DFT results

a-SiO₂ (4.1 OH/nm²), reaction O-[C3H9Si]* + Zr(NMe2)4 → O-Zr(NMe2)3* + [C3H9Si]NMe2 (Zr(NMe2)4 = tetrakis(dimethylamido)zirconium) at a full inhibitor layer of (dimethylamino)trimethylsilane (bound by SiMe3(NMe2) + H* → SiC3H9* + C2H7N; 2.8 per nm²), less one molecule per cell,, lateral cell area 1.45 nm², under 10 Pa of gas by transition-state theory on rev-vdW-DF2//r2SCAN+rVV10 (remark: not checked against measurements; one patch of a glass that a learned potential made; the slab has a lower form; with estimated vibrations) => decadic logarithm of the rate coefficient in s⁻¹ for reaction out of the adsorbed state at 250 °C -13.6
a-Al₂O₃ (7.2 OH/nm²), reaction Hf(MeCp)2Me(OMe) → Hf(MeCp)2(OMe)* + Me* (Hf(MeCp)2Me(OMe) = methoxo(methyl)bis(methylcyclopentadienyl)hafnium), lateral cell area 2.22 nm², under 10 Pa of gas by transition-state theory on rev-vdW-DF2//r2SCAN+rVV10 (remark: this method missed its lab check on sticking probabilities; includes a rearrangement of the surface; one patch of a glass that a learned potential made; the slab has a lower form; with estimated vibrations) => decadic logarithm of the rate coefficient in s⁻¹ for reaction out of the adsorbed state at 250 °C 2.8
β-phase Si₃N₄(0001) covered by 6.0 OH and 6.0 NH per nm², reaction O-H* + HfCp2Me2 → O-Hf(C5H5)Me2* + CpH (HfCp2Me2 = bis(cyclopentadienyl)dimethylhafnium), lateral cell area 1.50 nm², under 10 Pa of gas by transition-state theory on rev-vdW-DF2//r2SCAN+rVV10 (remark: this method missed its lab check on sticking probabilities; the slab has a lower form; with estimated vibrations) => decadic logarithm of the rate coefficient in s⁻¹ for reaction out of the adsorbed state at 250 °C -3.0
a-HfO₂ (6.7 OH/nm²), reaction O-H* + HfCp2Cl2 → O-Hf(C5H5)2Cl* + HCl (HfCp2Cl2 = dichlorobis(cyclopentadienyl)hafnium) at a full inhibitor layer of aniline (bound by aniline + OH* → C6H6N* + H2O; 4.2 per nm²), lateral cell area 1.19 nm², under 10 Pa of gas by transition-state theory on rev-vdW-DF2//r2SCAN+rVV10 (remark: not checked against measurements; from a constrained structure, not a true saddle; one patch of a glass that a learned potential made; with estimated vibrations) => decadic logarithm of the rate coefficient in s⁻¹ for reaction out of the adsorbed state at 250 °C -31.3